Computed values

When CH₃OH* → CH₃O* + H* on Ir(111) is calculated with optB88-vdW//rev-vdW-DF2 (remark: the same calculation in rev-vdW-DF2 missed its lab check), the activation energy (Ea) relative to the adsorbed reactant state is 0.73 eV and the transition-state energy relative to the gas-phase reactant is 0.01 eV.
We ran r2SCAN+rVV10 on Zn and Si co-doped wurtzite Al₀.₆₇Sc₀.₃₃N (8.33% and 8.33% of cation sites, respectively) (σ = 0, monodomain, single SQS configuration, Al₂₄Sc₁₆Si₄Zn₄N₄₈) (remark: not checked against measurements) and found that its elastic stiffness constant C11 is 300 GPa, its elastic stiffness constant C12 is 147 GPa, its elastic stiffness constant C13 is 132 GPa, its elastic stiffness constant C33 is 207 GPa and its elastic stiffness constant C44 is 93 GPa.
When the gas-phase ion-pair formation e⁻ + AsPhCl2 → AsPhCl⁺ + Cl⁻ + e⁻ is calculated with PBE0-D3(BJ)//ωB97X-D3(BJ) (remark: not checked against measurements), the thermodynamic energy threshold E_thr at 0 K is 7.18 eV.
When wurtzite Al₀.₆₇Sc₀.₃₃N with Ca on 6.25% of the cation sites and compensating vacancies on 2.08% of the N sites (stress-free, Al₂₉Sc₁₆Ca₃N₄₇ SQS supercell, one configuration) is calculated with r2SCAN+rVV10 (remark: the same calculation in HSE06 missed its lab check), the calculated VBM–CBM gap (counting any defect levels) is 2.72 eV.
We ran ωB97M-V without VV10//ωB97X-D3(BJ) on gaseous InHF2 (name: difluorohydridoindium) and found that its electric dipole moment is 3.55 D.
When surface-bound Nb(CO) on silicon-terminated NbSi₂(101̄2) is calculated with r2SCAN+rVV10//rev-vdW-DF2 (remark: the same calculation in rev-vdW-DF2 missed its lab check; the surface itself rearranges), the E_form using solid Nb and CH₄, H₂O and H₂ gases as references is 1.24 eV.
When gaseous NiF (name: nickel monofluoride) is calculated with binary-encounter-Bethe (BEB) theory on Hartree-Fock orbitals with an ωB97M-V threshold (remark: not checked against measurements; Hartree-Fock's electronic state may differ from DFT's), the total electron-impact ionization cross section Q_ion(10 eV) is 0.0697 Å², the total electron-impact ionization cross section Q_ion(12 eV) is 0.288 Å², the total electron-impact ionization cross section Q_ion(15 eV) is 0.591 Å², the total electron-impact ionization cross section Q_ion(20 eV) is 1.30 Å², the total electron-impact ionization cross section Q_ion(30 eV) is 2.47 Å² and the total electron-impact ionization cross section Q_ion(50 eV) is 3.55 Å².
When the reaction MoO2Cl2 → MoO2Cl* + Cl* at a full inhibitor layer of butylphosphonic acid (bound by BuPO3H2 → PC4H10O3* + ½ H2; 5.9 per nm²), less one molecule per cell, on clean molybdenum (110) surface (10 Pa gas pressure, 1.54 nm² cell) is calculated with transition-state theory on r2SCAN+rVV10 (remark: not checked against measurements; from a constrained structure, not a true saddle; the adsorbed precursor is ionized, so this holds only at about one per cell; the reference layer relaxed to a lower form; the top may be a constrained point on the way into the layer; with estimated vibrations), the Arrhenius activation energy Ea with the adsorbed state as initial state, T = 400 °C is 1.38 eV, the log10 of the frequency factor for reaction of the adsorbed molecule in s⁻¹ at 400 °C is 11.8, the log10(k/s⁻¹) from the adsorbed state at 400 °C is 1.5 and the log10 of the forward rate per site in s⁻¹ at 400 °C, ignoring the reverse reaction is -3.1.
We ran RPBE on a single Ni adatom on Cu(111) (unreacted with the surface) (remark: the same calculation in r2SCAN+rVV10 missed its lab check) and found that its energy required to remove the adatom from the surface to vacuum as a free atom is 2.58 eV.
When an O atom (bonded to 2 Ga and 1 Zn; 3.01 Å from the defect) at an O vacancy holding two H (charge +2; as one H on metal and a hydroxyl; the missing O was bonded to 1 Ga and 3 Zn; nearest metals Ga at 1.8 Å, Zn at 2.1 Å, Zn at 2.3 Å, Zn at 2.8 Å and Zn at 3.3 Å) in amorphous In-Ga-Zn oxide (In:Ga:Zn = 1:3:6) is calculated with r²SCAN (remark: not checked against measurements; a learned potential made the glass; the structure isn't a minimum in HSE06; without the cell's charged background, about 0.2 eV higher per unit of positive charge; with the core hole its sign may differ), the ΔEB(O 1s, initial state) with respect to the pristine-film O average is 0.39 eV and the ΔEB(O 1s, initial state) with respect to the same site in the defect-free cell is 0.10 eV.
We ran PBEsol on HSE06 geometries on a nitrogen atom occupying an oxygen lattice site paired with an oxygen monovacancy in monoclinic gallium oxide (charge +2, spin 1/2, on the O site with 4 Ga at a mean 2.01 Å and the O site with 3 Ga at a mean 1.87 Å, about C1 symmetry, nucleus: Ga with 4 O at 1.85 to 2.08 Å and 1 N at 1.93 Å, 1.93 Å from the atom with the most spin) (remark: the isotropic part lacks core polarization) and found that its isotropic hf interaction constant a of ⁶⁹Ga is -116 MHz and its b(⁶⁹Ga) (axial hf term, A∥ = a + 2b) is 3.57 MHz.
We ran r2SCAN+rVV10 on the etch step (*O)2GeF2 + HCl(g) → (*O)GeClF2 + *OH (HCl breaking the Ge-O back bond; once the site has reacted with 1 HF; Ge in place of the reacting Si atom) on α-cristobalite SiO2(101) with 4.9 single silanols per nm² (1.63 nm² cell) (remark: this method missed its lab check on barriers) and found that its barrier height ΔE‡ above the adsorbed pre-reaction complex is 0.90 eV, its ETS (relative to separated reactants) is 0.46 eV and its reverse activation energy is 0.93 eV.
When the gas-phase dissociative ionization e⁻ + BCl3(OMe2) → BCl3 + Me2O⁺ + 2 e⁻ is calculated with PBE0-D3(BJ)//ωB97X-D3(BJ) (remark: not checked against measurements), the thermodynamic energy threshold E_thr at 0 K is 10.07 eV.
When the reaction Al(hfac)Cl2* → AlCl2* + hfac* on Al-terminated θ-CuAl2(001) (hfac: hexafluoroacetylacetonate) is calculated with optB88-vdW//rev-vdW-DF2 (remark: this method puts whole depositions too far uphill; the surface itself rearranges), the reaction energy at infinite separation of the adsorbed species is -0.19 eV.
When w-Al₀.₆₇Sc₀.₃₃N:B with B at 16.7% of cation sites (stress-free, Al₂₄Sc₁₆B₈N₄₈ SQS supercell, one configuration) is calculated with r2SCAN+rVV10 (remark: this method missed its lab check), the in-plane optical dielectric constant (perpendicular to c) is 5.30 and the extraordinary component of the high-frequency dielectric tensor, E ∥ c is 5.40.
When centrosymmetric orthorhombic (Pbcn) HfO₂ with Ba dopants on 3.12% of the metal sites and dopant-compensating vacancies on 1.56% of the O sites (on a (001) polar-phase template at -3% epitaxial strain, in its own energetically favored orientation, one Hf₃₁BaO₆₃ quasirandom configuration) is calculated with GGA-PBEsol (remark: not checked against measurements), the shortest pseudocubic lattice parameter is 4.870 Å, the length of the middle pseudocubic axis is 5.091 Å and the longest cell edge in the pseudocubic setting is 5.795 Å.
We ran HSE06 on r2SCAN geometries on an In atom (bonded to 5 O at 2.02 to 2.49 Å) in amorphous In2O3 (defect-free, quenched sample 2) (remark: such values missed their lab check, which had only other elements; a learned potential made the glass) and found that its ¹¹⁵In NMR quadrupolar coupling parameter C_Q is -278 MHz.
When gaseous Si(CH3)3(OSiH2OSiH2OSiH2OSiH2N(CH3)2) is calculated with ωB97X-D3(BJ), the electric dipole moment is 1.23 D.
When Na and Ga co-doped wurtzite ZnO (25% and 25% of cation sites, respectively) (zero pressure, single Zn₂₄Na₁₂Ga₁₂O₄₈ SQS realization, uniform (no nucleation or domain walls) switching through the layered hexagonal structure) is calculated with r2SCAN+rVV10, the average relative displacement of anions and cations on polarization reversal is 1.198 Å and the average dynamical charge per anion along the switching path is -2.02 e.
When the hydrogen interstitial paired with the hydrogen interstitial in rutile titanium dioxide (charge +1, spin 1/2, about C1 symmetry, nucleus: Ti with 6 O at 1.99 to 2.04 Å, with the most spin) is calculated with HSE (remark: hardly checked against measurements for such a metal; this charge is never the stable one; much of the isotropic part may be the PAW potential's error; the orbital term is left out, and may be large), the ⁴⁷Ti Fermi contact term a_iso is 29.7 MHz.
When the gas-phase dissociation ZnCl2(NCMe) → ZnCl(NCMe) + Cl (NCMe: acetonitrile) is calculated with PBE0-D3(BJ)//ωB97X-D3(BJ) (remark: not checked against measurements), the D_0 is 4.52 eV.
When MeCpH adsorbed on hydroxylated α-Al2O3(0001), with 15.3 bridging OH per nm² (adsorbed as the whole molecule, 0.73 per square nanometre) is calculated with r2SCAN+rVV10, the surface distortion energy is 0.03 eV, the energy cost of distorting the adsorbate from its free geometry to its adsorbed geometry is 0.01 eV, the interaction energy between the distorted adsorbate and distorted surface is -0.70 eV and the non-local dispersion part of the adsorption energy is -0.35 eV.
We ran DD-r2SCAN on the hydrogen interstitial in hafnium silicate (I4₁/amd) (lowest-energy configuration for each charge state) (remark: not checked against measurements) and found that its charge-state transition level (1+/1−) referenced to the VBM is 5.57 eV, its pressure coefficient of ε(+1/-1) − EV is 3 meV/GPa and its ∂(E_CBM − ε(+1/-1))/∂P is 21 meV/GPa.
We ran LAK on r2SCAN geometries on an O atom (bonded to 1 In and 3 Zn; 2.93 Å from the defect) at an O vacancy holding two H (charge +2; as one H on metal and a hydroxyl; the missing O was bonded to 2 In and 2 Zn; nearest metals Zn at 1.9 Å, In at 2.0 Å, In at 2.3 Å, Zn at 3.0 Å and Zn at 3.5 Å) in amorphous In-Zn-O with In:Zn = 1:2 (remark: such values missed their lab check; a learned potential made the glass) and found that its oxygen-17 quadrupolar coupling C_Q is 2.33 MHz.
We ran transition-state theory with Eckart tunneling on ωB97M-V//ωB97X-D3(BJ) on the gas-phase reaction Zr(N(CH3)2)4 + HOSiH2OSiH2OH → Zr(OSiH2OSiH2OH)(N(CH3)2)3 + HN(CH3)2 (path: proton relay through the neighboring OH; second reactant: a molecular model of a pair of neighbouring silanols; surface modeled: silica) (remark: not checked against measurements; the direct proton transfer may be lower; overstated, as the saddle lies below the reactants) and found that its log10 of the per-collision reaction probability at 100 °C in the high-pressure limit is -0.1, its log10 of the per-collision reaction probability at 200 °C in the high-pressure limit is -1.2, its log10 of the per-collision reaction probability at 300 °C in the high-pressure limit is -2.3 and its log10 of the per-collision reaction probability at 400 °C in the high-pressure limit is -3.2.
We ran r2SCAN with semicore states on an In atom (bonded to 5 O at 2.01 to 2.15 Å) in a-InGaZnO (In:Ga:Zn = 3:1:2) (defect-free quenched configuration #1) (remark: such values missed their lab check, which had only other elements; a learned potential made the glass) and found that its ¹¹⁵In NMR quadrupolar coupling parameter C_Q is 142 MHz.
When an In atom (bonded to 6 O; 3.87 Å from the defect) at interstitial H (charge -1; as H on metal; nearest metals Zn at 1.6 Å, In at 2.1 Å, Zn at 2.8 Å, In at 3.0 Å and Ga at 3.3 Å) in InGaZnO₄ (amorphous) is calculated with LAK on r2SCAN geometries (remark: such values missed their lab check, which had only other elements; a learned potential made the glass; usually not the lowest form at this charge), the ¹¹⁵In NMR quadrupolar coupling parameter C_Q is 286 MHz.
We ran PBEsol on HSE06 geometries on the nitrogen interstitial in HZO (Pc) (polar orthorhombic phase, Hf and Zr in alternate (001) planes, charge 0, spin 1/2, about C1 symmetry, nucleus: N with 1 O at 1.34 Å, 1 Hf at 2.11 Å and 2 Zr at 2.12 to 2.89 Å, part of the defect and with the most spin) and found that its isotropic part of the nitrogen-14 hyperfine tensor is 15.7 MHz, its ¹⁴N anisotropic hyperfine constant b (A∥ = a + 2b) is 32.8 MHz, its ¹⁴N quadrupole coupling constant e²qQ/h is -5.69 MHz and its Voronoi spin population of the atom is 0.621 electrons.
We ran LDA on perovskite SrTiO₃ with 1 Sr replaced by La and 1 Ti by Al in a supercell of 4 formula units (lowest-energy configuration found, (110) film under 0% biaxial strain, space group P1, pseudocubic axes with a ≤ b) (remark: the same calculation in r2SCAN+rVV10 missed its lab check; for one orientation of the dopants; the cell is polar, so this may be a frozen ferroelectric's response; r2SCAN+rVV10 missed a lab check of how strain shifts anatase's soft mode; omits the quantum motion that keeps real SrTiO3 non-polar) and found that its soft-mode frequency (E ∥ a) is 95 1/cm, its soft-mode frequency along the b axis is 102 1/cm, its soft-mode frequency (E ∥ c) is 180 1/cm, its soft-mode share of the a-axis lattice permittivity is 0.17, its Δε_soft/ε_ion along b is 0.23 and its soft-mode dielectric strength normalised to the sum over all polar phonons (E ∥ c) is 0.34.
When a perovskite cell of 4 SrTiO₃ units with 1 of its titanium atoms replaced by hafnium ((001) epitaxial film at a biaxial misfit strain of +1%, P1 phase, pseudocubic axes chosen so that a ≤ b) is calculated with LDA (remark: not checked against measurements; for one orientation of the dopants; the cell is polar, so this may be a frozen ferroelectric's response; omits the quantum motion that keeps real SrTiO3 non-polar; includes local shifts around the defects), the ionic polarization P_ion (nominal charges) is 16.1 μC/cm2.
We ran ωB97X-D3(BJ) on gaseous InCl2(NHtBu)⁻ (doublet, anion of: (tert-butylamido)dichloroindium) and found that its smallest indium–chlorine internuclear separation (central atom to ligand) is 2.457 Å, its longest centre–ligand distance r_max(In–Cl) is 2.475 Å, its distance between In and N is 2.096 Å, its bond angle ∠(Cl–In–Cl) is 108 °, its smallest ∠(Cl–In–N) is 101 ° and its widest Cl–In–N angle is 111 °.
We ran ωB97M-V//ωB97X-D3(BJ) on the gas-phase dissociation GeCl2(NHMe2)⁻ (in loosely held pieces) → GeCl(NHMe2)⁻ (as loosely held pieces) + Cl (remark: not checked against measurements) and found that its dissociation energy at 0 K is 4.33 eV.